DFT results

| Crystal | Case | Theory | Remark | Result |
|---|---|---|---|---|
| non-crystalline In-Ga oxide of metal composition In:Ga = 1:1 | O atom (bonded to 2 In and 1 Ga; 2.66 Å from the defect) at an O vacancy holding two H (charge +2; as one H on metal and a hydroxyl; the missing O was bonded to 1 In and 2 Ga; nearest metals In at 2.0 Å, Ga at 2.2 Å, Ga at 2.2 Å, Ga at 3.2 Å and In at 3.3 Å) | HSE06 on r²SCAN geometries | such values missed their lab check; a learned potential made the glass; the structure isn't a minimum in HSE06 | ¹⁷O QCC (C_Q) 5.63 MHz |
| InGaZnO4 (amorphous, low density, 4.75 g/cm³) | O atom (bonded to 2 In and 2 Zn; to 1 In and 2 Zn without the defect; 3.63 Å from the defect) at an O vacancy (charge 0; the missing O was bonded to 3 In; nearest metals In at 1.9 Å, In at 2.1 Å, In at 2.4 Å, Ga at 3.3 Å and Ga at 3.6 Å) | HSE06 on r²SCAN geometries | such values missed their lab check; a learned potential made the glass | ¹⁷O QCC (C_Q) -2.41 MHz |
| non-crystalline In-Zn oxide of metal composition In:Zn = 1:1 | O atom (bonded to 3 In at 2.02 to 2.16 Å), quenched, defect-free, sample ID 1 | r²SCAN with semicore states | such values missed their lab check; a learned potential made the glass | ¹⁷O QCC (C_Q) 5.29 MHz |
| amorphous 1:1:2 indium-gallium-zinc oxide | O atom (bonded to 2 In and 2 Zn; 2.98 Å from the defect) at an O vacancy holding two H (charge 0; as two H on metals; the missing O was bonded to 1 In and 3 Zn; nearest metals Zn at 1.8 Å, In at 2.1 Å, Zn at 2.1 Å, Zn at 2.6 Å and Zn at 3.5 Å) | LAK on r²SCAN geometries | such values missed their lab check; a learned potential made the glass | ¹⁷O QCC (C_Q) -3.01 MHz |
| non-crystalline In-Zn oxide of metal composition In:Zn = 2:1 | O atom (bonded to 2 In and 2 Zn; 3.26 Å from the defect) at an O vacancy holding one H (charge -1; as H on metal; the missing O was bonded to 3 In and 1 Zn; nearest metals In at 1.8 Å, In at 2.0 Å, Zn at 2.1 Å, In at 3.2 Å and In at 3.4 Å) | r2SCAN | such values missed their lab check; a learned potential made the glass; it may ionize in a larger cell; metals trap two of the electrons, and in HSE06 such forms are almost never as stable as charge +1; includes a lasting rearrangement of the glass | ¹⁷O QCC (C_Q) 1.90 MHz; asymmetry ηQ of the quadrupole coupling tensor 0.88 |
| amorphous Ga-Zn oxide (Ga:Zn = 1:2) | O atom (bonded to 1 Ga and 3 Zn; 3.80 Å from the defect) at an O vacancy holding two H (charge 0; as two H on metals; the missing O was bonded to 2 Ga and 1 Zn; nearest metals Ga at 1.8 Å, Zn at 2.0 Å, Zn at 2.5 Å, Zn at 2.6 Å and Zn at 3.5 Å) | LAK on r²SCAN geometries | such values missed their lab check; a learned potential made the glass; includes a lasting rearrangement of the glass | ¹⁷O QCC (C_Q) 2.78 MHz |
| amorphous 5:1:3 indium-gallium-zinc oxide | O atom (bonded to 1 In, 1 Ga and 2 Zn; 3.16 Å from the defect) at interstitial H (charge -1; as a hydroxyl; nearest metals Zn at 2.7 Å, In at 2.8 Å, In at 2.8 Å, In at 2.8 Å and Zn at 2.9 Å) | r2SCAN | such values missed their lab check; a learned potential made the glass; it may ionize in a larger cell; metals trap two of the electrons, and in HSE06 such forms are almost never as stable as charge +1; includes a lasting rearrangement of the glass | ¹⁷O QCC (C_Q) 2.38 MHz; asymmetry ηQ of the quadrupole coupling tensor 0.48 |
| amorphous Ga-Zn oxide (Ga:Zn = 1:5) | O atom (bonded to 3 Zn; 3.45 Å from the defect) at an O vacancy holding two H (charge +2; as one H on metal and a hydroxyl; the missing O was bonded to 4 Zn; nearest metals Zn at 2.1 Å, Zn at 2.2 Å, Zn at 2.3 Å, Zn at 2.8 Å and Zn at 3.7 Å) | r2SCAN | such values missed their lab check; a learned potential made the glass | ¹⁷O QCC (C_Q) 3.17 MHz; asymmetry ηQ of the quadrupole coupling tensor 0.27 |
| amorphous 4:2:3 indium-gallium-zinc oxide | O atom (neighbours Ga at 1.81 Å (which has 4 O), Zn at 2.03 Å (4 O), In at 2.04 Å (6 O); 2.33 Å from the defect) at interstitial H (charge -1; as H on metal; nearest metals Zn at 1.6 Å, Zn at 2.0 Å, Ga at 2.5 Å, In at 3.2 Å and In at 3.2 Å) | LAK on r²SCAN geometries | such values missed their lab check; a learned potential made the glass; usually not the lowest form at this charge | ¹⁷O QCC (C_Q) -3.47 MHz; asymmetry ηQ of the quadrupole coupling tensor 0.74 |
| amorphous In-Ga-Zn oxide (In:Ga:Zn = 1:3:2) | O atom (bonded to 2 Ga and 1 Zn; 2.64 Å from the defect) at an O vacancy holding one H (charge -1; as H on metal; the missing O was bonded to 3 Ga; nearest metals Ga at 1.4 Å, In at 2.1 Å, Zn at 2.4 Å, Ga at 3.3 Å and Ga at 3.4 Å) | r2SCAN | such values missed their lab check; a learned potential made the glass; metals trap two of the electrons, and in HSE06 such forms are almost never as stable as charge +1 | ¹⁷O QCC (C_Q) 4.74 MHz; asymmetry ηQ of the quadrupole coupling tensor 0.30 |
| non-crystalline In-Ga oxide of metal composition In:Ga = 3:1 | O atom (neighbours In at 2.12 Å (which has 5 O), In at 2.13 Å (5 O), In at 2.21 Å (5 O), In at 2.44 Å (6 O); 1.59 Å from the defect) at an O vacancy (charge +2; the missing O was bonded to 3 In; nearest metals In at 2.3 Å, In at 2.4 Å, In at 2.5 Å, In at 2.8 Å and Ga at 3.7 Å) | LAK on r²SCAN geometries | such values missed their lab check; a learned potential made the glass | ¹⁷O QCC (C_Q) -2.58 MHz; asymmetry ηQ of the quadrupole coupling tensor 0.11 |
| amorphous In-Zn oxide (In:Zn = 1:3) | O atom (bonded to 1 In and 3 Zn; 3.48 Å from the defect) at an O vacancy holding one H (charge -1; as H on metal; the missing O was bonded to 1 In and 3 Zn; nearest metals Zn at 1.5 Å, Zn at 1.7 Å, Zn at 1.8 Å, Zn at 2.6 Å and Zn at 2.9 Å) | r2SCAN | such values missed their lab check; a learned potential made the glass; metals trap two of the electrons, and in HSE06 such forms are almost never as stable as charge +1; the sign means little, as η is near 1 | ¹⁷O QCC (C_Q) -2.17 MHz; asymmetry ηQ of the quadrupole coupling tensor 0.90 |